Simulation summary

* Ca2BiTaO6 (calcium bismuth tantalum oxide) (space group No. 148), O(i)[0], 30-atom supercell: optB88-vdW (remark: doubtful: the cells may differ in a second way, such as a distortion that only some of them made, so their differences needn't come from the stated change) calculated largest eigenvalue gap in the neighborhood of the Fermi level 2.824 eV, calculated HOMO-LUMO gap 2.824 eV